formula, functional, remark, result
complex of Ti_Mo and a nearby H adatom in unsupported monolayer 2H-MoS2, DFT-HSE06, "the same atoms are lower as another defect; the spin is unsure; such sites, shapes and spins missed their lab check", "total spin moment, charge state +1 2 μ_B"
CH2CHCH2O* → CH2CHCH2* + O* on Cu(111), optB88-vdW//rev-vdW-DF2, the same calculation in rev-vdW-DF2 missed its lab check, activation energy (Ea) relative to the adsorbed reactant state 0.74 eV